DFT results

BiSbTe3 in P2/m, 2D form, number of layers: 1 by HSE06@PBE → computed lowest direct band-gap energy E_dir 1.353 eV